monoclinic B4PAsSb2 (Pm) by PET-OMat-S (machine-learned potential) → lowest optical phonon frequency at Γ (imaginary shown as negative) 121.1 cm^-1
GdBi (Fm-3m), -0.8% biaxial strain in the (111) plane by DFT (PBEsol) → max. atomic spin moment ms 6.779 μB, E_strained − E_unstrained 1.135 meV atom⁻¹, average of the two in-plane principal stresses (tension taken as positive) -0.646 GPa
tetragonal Ca3Hf3Cd2C2 (P-4m2) by DFT (PBEsol) → electronic DOS in a window of about ±0.2 eV centered on the Fermi energy 0.864 states/eV per atom
trigonal MgCdZn2S4 (P3m1) by mBJ → conduction-band effective mass 0.29 m0
trigonal Mg3Cd3SeTe5 (P3m1), +3.6% biaxial strain in the (10-10) plane, other dimensions held by PBE0@PBE → calculated direct gap Eg,dir 1.853 eV
GeS, sheet by DFT (PBE) (remark: doubtful: it relaxed to a cell whose proportions differ from the given one's by over 8%) → calculated direct gap Eg,dir 1.866 eV
Cs4RhCuC4 (P-3m1), +4.5% biaxial strain in the (11-20) plane, other dimensions held by DFT (PBEsol) → average of the two in-plane principal stresses (tension taken as positive) 4.904 GPa
WMoO4 (P-6m2) by DFT (PBE) → calculated direct gap Eg,dir 1.288 eV